Calculated properties

| formula | system | method | remark | result |
|---|---|---|---|---|
| OH-terminated amorphous SiO2 (4.1 OH nm⁻²) | reaction [C2H5O]* + MoF6 → F* + [C2H5O]MoF5 at a full inhibitor layer of ethanol (bound by EtOH + OH* → C2H5O* + H2O; 3.4 per nm²), at a gas pressure of 10 Pa, in a 1.45 nm² simulation cell | transition-state theory on r2SCAN+rVV10 | not checked against measurements; one patch of a glass that a learned potential made; the slab has a lower form; with estimated vibrations | Arrhenius activation energy at 400 °C, relative to the adsorbed state 0.78 eV; log10 of the pre-exponential factor for the reaction from the adsorbed state in s⁻¹ at 400 °C 11.3; lg(k/s⁻¹) for the reaction starting from the adsorbed state, 400 °C 5.4; log k_b (base 10, backward reaction, s⁻¹) at 400 °C 1.7; lg of the reactive collision probability at the surface at 400 °C -7.8 |
| InGaZnO4 (amorphous, low density, 5.53 g/cm³) | O atom (bonded to 1 In, 1 Ga and 2 Zn; 3.26 Å from the defect) at an O vacancy (charge +2; the missing O was bonded to 3 In; nearest metals In at 2.3 Å, In at 2.4 Å, In at 3.0 Å, Ga at 3.5 Å and In at 3.6 Å) | LAK on r2SCAN geometries | such values missed their lab check; a learned potential made the glass; includes a lasting rearrangement of the glass | oxygen-17 quadrupolar coupling C_Q -2.00 MHz |